Ba2AuCu3As4 (P-4m2, no. 115), neutral antisite gold on the copper sublattice (4-fold site), 40-atom cell | HSE | electronic density of states near the Fermi level (within about 0.4 eV) 0.311 states/eV per atom
NbPt12Al3 (P4/mmm, no. 123), cadmium-on-aluminum substitution (site 2 of 2), 1 in 6 | r2SCAN+SOC | electronic density of states near the Fermi level (within about 0.4 eV) 0.484 states/eV per atom
NbW3 (P42/mmc, no. 131), manganese-on-niobium substitution, 1 in 8 | r2SCAN+rVV10 | electronic density of states near the Fermi level (within about 0.4 eV) 0.577 states/eV per atom
HfNbSe2Te2 (Cm) | vdW-DF3-opt1 (remark: doubtful: the average over energy may be far from the value at the Fermi level itself, and can even change the other way) | electronic density of states near the Fermi level (within about 0.4 eV) 0.514 states/eV per atom
YZn2Al2 (I4/mmm, no. 139), indium-on-aluminum substitution, 10% In | HSE | electronic density of states near the Fermi level (within about 0.4 eV) 0.222 states/eV per atom
Ca2Au4Ga3Sn (C222, no. 21) | r2SCAN+SOC | electronic density of states near the Fermi level (within about 0.4 eV) 0.375 states/eV per atom
La2Sc2In2O (I4/mmm, no. 139) | LDA | electronic density of states near the Fermi level (within about 0.4 eV) 0.684 states/eV per atom
Fe4Co7Pt3 (P4mm, no. 99), silver-on-iron substitution (site 1 of 4), 12.5% Ag | r²SCAN | electronic density of states near the Fermi level (within about 0.4 eV) 0.561 states/eV per atom | degree of spin polarisation around E_F -54.72 % | M_tot per cell 49.37 Bohr magnetons | maximum spin magnetic moment on a single atom 3.112 Bohr magnetons
SrPt4Ga2Al (R-3m, no. 166), sodium-on-strontium substitution, 1 in 4 | mBEEF | electronic density of states near the Fermi level (within about 0.4 eV) 0.361 states/eV per atom
SnSi7GeC (Cm) | HSE | electronic density of states near the Fermi level (within about 0.4 eV) 0.062 states/eV per atom | ΔE_mix vs. Cm SnSi8C and Cm SnGe8C -6.964 meV per atom
ScRhGaAl4 (P4/mmm, no. 123), neutral aluminum monovacancy, 28-atom cell | r²SCAN | electronic density of states near the Fermi level (within about 0.4 eV) 0.335 states/eV per atom
RuRh5Al6 (Immm, no. 71), tin-on-aluminum substitution (next to 6 Rh and 2 Ru), 1 in 12 | GGA-PBEsol (remark: doubtful) | electronic density of states near the Fermi level (within about 0.4 eV) 0.283 states/eV per atom
Co3CuS8 (R-3, no. 148), selenium-on-sulfur substitution (next to 3 Co and 1 S), 1 in 16 | HISS (remark: doubtful: the cell isn't fully relaxed) | electronic density of states near the Fermi level (within about 0.4 eV) 0.249 states/eV per atom
Co2AuSn4 (R-3m, no. 166) | rMS-RPBEl | electronic density of states near the Fermi level (within about 0.4 eV) 0.552 states/eV per atom
Nb2Cr (I4/mmm), neutral Cr vacancy, 27-atom cell | SOGGA | electronic density of states near the Fermi level (within about 0.4 eV) 1.094 states/eV per atom
Pd3Se2 (R3) | optB88-vdW | electronic density of states near the Fermi level (within about 0.4 eV) 0.399 states/eV per atom